Calculated properties

compound, system, functional, remark, result
"Ti substituting for Si in a stack of amorphous SiO2 sandwiched between Ru(0001) electrodes, with 1.1 nm⁻² of excess O", "2.6 Å from the electrode's outer plane at interface 1, at a site bonded to 4 O, 10.5×10¹³ per cm²", DFT-HSE06, one site in one model; run without spin; a hybrid's energy for a metal is a doubtful reference; not checked against measurements, formation energy at the electrode's Fermi level (against hcp Ti and Si) -1.19 eV
N_O in the TiN(001)/a-ZrO2/TiN(001) stack with 5.2 excess O per nm², "9.7 Å from the electrode's outer plane at interface 2, in the amorphous ZrO2, at a site bonded to 4 Zr, 8.6×10¹³ per cm²", LAK, one site in one model; the defect moves or rebonds away from this site; not checked against measurements, "defect formation energy at the electrode Fermi level, referenced to N2 and O2 molecules 4.07 eV"
N_O in the TiN(001)/a-HfO2/TiN(001) stack with 5.2 excess O per nm², "9.5 Å from the electrode's outer plane at interface 1, in the amorphous HfO2, at a site bonded to 4 Hf, 8.6×10¹³ per cm²", DFT-r2SCAN, one site in one model; includes a wider rearrangement of the stack; not checked against measurements, "defect formation energy at the electrode Fermi level, referenced to N2 and O2 molecules 4.45 eV"
Si on Mo's site in a stack of amorphous Al2O3 between Mo(110) electrodes, "in the electrode's outer plane at interface 1, at a site bonded to 3 Al + 10 Mo, 8.9×10¹³ per cm²", DFT-HSE06, one site in one model; includes a wider rearrangement of the stack; a hybrid's energy for a metal is a doubtful reference; not checked against measurements, formation energy at the electrode's Fermi level (against Si and bcc Mo) -0.78 eV